First-principles data

Formula; Symmetry; Case; Method; Remark; Result
TiTaRu2; Fm-3m; at 12 GPa; PBE; -; "unit-cell parameter a 6.160 angstrom; mass per unit volume 12.25 g/cm3; average nearest-neighbor distance 2.667 angstrom; shortest Ti–X distance (X in the first shell) 2.667 angstrom; longest Ti bond length in the first coordination shell 2.667 angstrom; relative volume variation -4.543 %"
TiMo3; Fm-3m; -; PET-OMat-S (machine-learned potential); -; "G_VRH 57.24 GPa; Hill-averaged Young's modulus 157.7 GPa; C11 286.6 GPa; C12 172.2 GPa; C13 184.1 GPa; C33 274.9 GPa"
CoFeNi2; F-43m; -; PET-OMat-S (machine-learned potential); without LO-TO splitting; ω_max(Γ) 250 cm⁻¹
Hf3N4Nb; C2/m; ε_biax = +2.4% in the (010) plane, all other strains zero; PBEsol; -; "D(E) averaged from about 0.2 eV below to about 0.2 eV above EF 0.331 states/eV per atom; direction-averaged in-plane stress σip (positive for tension) 14.78 GPa"